Computed values

We ran r2SCAN on orthorhombic HfSnO4 [Cmmm] and found that its shear modulus is 104 GPa and its Young's modulus is 268 GPa.

When strontium carbonate (001) with an YZn(110) overlayer, fit 4 is calculated with r2SCAN+rVV10 (remark: this method failed a lab check: work of separation), the interface separation energy is 0.953 J/m^2.